Q: What does PBEsol give for rhombohedral Mg₄Zn₃O₇ [R3̄m] (+2.25% [0001] uniaxial strain, lateral dimensions fixed)?
A: The hole mass (harmonic mean over directions) is 1.102 m_e, the energy relative to the unstrained cell is 4.510 meV/atom and the uniaxial stress, positive in tension is 7.065 GPa.

Task: estimate the GLLB-SC result for Ruddlesden-Popper Sr₂ZrO₄ [I4/mmm] (-4.5% (001) biaxial strain, out-of-plane dimension fixed) (remark: doubtful).
Answer: hole mass (harmonic mean over directions) 1.663 m_e

Task: estimate the r2SCAN+D3(BJ) result for monoclinic CuTe₂I [P2₁/c] (shear strain of +6.75% between the [001] and [010] directions).
Answer: hole mass (harmonic mean over directions) 0.679 m_e, energy relative to the unstrained cell 6.077 meV/atom and shear stress 0.917 GPa

Task: estimate the GLLB-SC result for trigonal Ga₅AlP₆ [P3m1] (uniaxial [11̄00] strain of +1%).
Answer: hole mass (harmonic mean over directions) 0.308 m_e

Task: estimate the PBE result for monoclinic ordered Hf₀.₅Zr₀.₅O₂ [Pc] (at 1.5 gigapascals) (remark: doubtful).
Answer: hole mass (harmonic mean over directions) 2.517 m_e

Task: estimate the PBEsol result for trigonal ordered Al₀.₅In₀.₅GaO₃ [P3̄m1] (remark: doubtful).
Answer: hole mass (harmonic mean over directions) 1.710 m_e

Q: What does GFN1-xTB (tight binding) give for tetragonal Ag₄FCl₃ [P4/mmm] (+1% biaxial strain parallel to (110))?
A: The hole mass (harmonic mean over directions) is 0.981 m_e, the energy relative to the unstrained cell is 1.328 meV/atom and the mean in-plane stress, positive in tension is 1.020 GPa.

Task: estimate the r²SCAN result for zinc-blende beryllium sulfide [F4̄3m] (uniaxial [001] strain of -1%).
Answer: hole mass (harmonic mean over directions) 0.462 m_e, energy relative to the unstrained cell 0.578 meV/atom and uniaxial stress, positive in tension -1.276 GPa

Q: What does PBE give for Y3AlO6 [R3] (on the lattice of In3AlO6) (remark: doubtful)?
A: The hole mass (harmonic mean over directions) is 2.304 m_e.

Q: What does LDA give for tetragonal CdSn₃O₄ [P4mm]?
A: The hole mass (harmonic mean over directions) is 0.916 m_e.

Task: estimate the PBEsol result for monoclinic Ge₂SeSO₆ [Pm] (remark: doubtful).
Answer: hole mass (harmonic mean over directions) 1.709 m_e

Task: estimate the PW91 result for orthorhombic GeMoN₂F₄ [Amm2] (remark: doubtful).
Answer: hole mass (harmonic mean over directions) 3.013 m_e

Task: estimate the r²SCAN result for cubic lutetium pyrosilicate [Fd3̄m] (uniaxial [110] strain of -1%) (remark: doubtful).
Answer: hole mass (harmonic mean over directions) 1.350 m_e

Task: estimate the r2SCAN+rVV10 result for orthorhombic ordered CdSe₀.₂₅Te₀.₇₅ [Pmm2] (-4.5% biaxial strain parallel to (100)).
Answer: hole mass (harmonic mean over directions) 0.225 m_e

Q: What does r2SCAN+rVV10 give for tetragonal TiSiS₄ [P4̄m2]?
A: The hole mass (harmonic mean over directions) is 1.081 m_e, the shear modulus (Hill average) is 17.57 GPa, the Young's modulus (Hill average) is 44.32 GPa, the elastic constant C11 is 129.2 GPa and the elastic constant C12 is -0.83 GPa.

Q: What does vdW-DF-cx give for orthorhombic Ca₃AsSb [Pmm2] (-1% biaxial strain parallel to (001)) (remark: doubtful)?
A: The hole mass (harmonic mean over directions) is 0.620 m_e.

Task: estimate the PBE+D3(BJ) result for a sheet of Sn3GeSSe7.
Answer: hole mass (harmonic mean over directions) 0.337 m_e

Q: What does revPBE give for trigonal ordered MgMn₂S₂.₅Se₀.₅ [P3m1]?
A: The hole mass (harmonic mean over directions) is 0.582 m_e and the largest spin moment on one atom is 4.227 μB.

Q: What does LDA give for rhombohedral ordered Mg₀.₄Zn₀.₆S₀.₈Se₀.₂ [R3m]?
A: The hole mass (harmonic mean over directions) is 0.388 m_e.

Q: What does PBEsol give for orthorhombic YScAlN₃ [Imm2]?
A: The hole mass (harmonic mean over directions) is 0.412 m_e.

Task: estimate the PBEsol result for Zr4TiO10 [Immm] (remark: doubtful).
Answer: hole mass (harmonic mean over directions) 0.688 m_e

Task: estimate the PBEsol result for cubic barium titanate [Pm3̄m] (-1.2% biaxial strain parallel to (001)) (remark: doubtful).
Answer: hole mass (harmonic mean over directions) 1.152 m_e

Q: What does PBE give for orthorhombic ordered Mg₀.₅Zn₀.₅HfO₃ [Pmc2₁]?
A: The hole mass (harmonic mean over directions) is 1.099 m_e.

Q: What does LDA give for trigonal YGaN₂ [P3m1] (remark: doubtful)?
A: The hole mass (harmonic mean over directions) is 1.654 m_e.

Q: What does PBE give for defect chalcopyrite mercury thiogallate [I4̄] (+2% [001] uniaxial strain, lateral dimensions fixed)?
A: The hole mass (harmonic mean over directions) is 0.448 m_e, the energy relative to the unstrained cell is 1.368 meV/atom and the uniaxial stress, positive in tension is 1.075 GPa.

Task: estimate the PBE result for tetragonal lead fluoride [P4₁2₁2] (remark: doubtful).
Answer: hole mass (harmonic mean over directions) 3.076 m_e

Q: What does PBE give for MgO [Fm-3m] (-0.8% biaxial strain in the (001) plane)?
A: The hole mass (harmonic mean over directions) is 0.852 m_e, the energy relative to the unstrained cell is 1.345 meV/atom and the mean in-plane stress, positive in tension is -2.573 GPa.

Q: What does PBE give for InScO3 [R3m] (remark: doubtful)?
A: The hole mass (harmonic mean over directions) is 0.693 m_e.

Q: What does rSCAN give for rhombohedral Bi₂FeAlS₆ [R3]?
A: The hole mass (harmonic mean over directions) is 1.004 m_e and the largest spin moment on one atom is 3.727 μB.

Q: What does r2SCAN+rVV10 give for monoclinic aluminum sulfide [Cc] (at the lattice parameters of Ga₂S₃)?
A: The hole mass (harmonic mean over directions) is 1.418 m_e.

Q: What does PBEsol give for rhombohedral Ga₆AlAs₇ [R3m] (uniaxial [11̄00] strain of +1.5%)?
A: The hole mass (harmonic mean over directions) is 0.076 m_e, the energy relative to the unstrained cell is 1.671 meV/atom and the uniaxial stress, positive in tension is 1.650 GPa.

Task: estimate the TPSS result for Ta3N5 [Cmcm] (-3.6% biaxial strain in the (001) plane).
Answer: hole mass (harmonic mean over directions) 0.512 m_e